First-principles data

rhombohedral Ba2BrKO6 in No. 148, in the KBa2O6I lattice by DFT-r2SCAN => theoretical lowest direct bandgap 1.913 eV
tetragonal AuK3Na2O2Te in No. 115, biaxial ε∥ = +2%, (001) plane by r2SCAN+D4 => average electron effective mass 1.02 mₑ